Computed values

Crystal; Case; Functional; Remark; log10(r_net / s⁻¹) per site at 150 °C, competing reactions neglected; log10(r_net / s⁻¹) per site at 250 °C, competing reactions neglected; log10(r_net / s⁻¹) per site at 350 °C, competing reactions neglected
amorphous SiO₂ with 4.1 OH/nm²; "reaction O-H* + Ru(C6H6)(chd) → O-Ru(C6H6)(chd·H)* (Ru(C6H6)(chd) = (benzene)(1,3-cyclohexadiene)ruthenium) at a full inhibitor layer of acetic acid (bound by AcOH + OH* → C2H3O2* + H2O; 3.4 per nm²), 10 Pa gas pressure, 1.45 nm² cell"; transition-state theory on rev-vdW-DF2//r²SCAN+rVV10; "not checked against measurements; a spectator ligand has slipped on or left its metal; one patch of a glass that a learned potential made; the product can fall back, so it assumes a further step that takes 1 s; the slab has a lower form; with estimated vibrations"; -25.7; -23.6; -22.2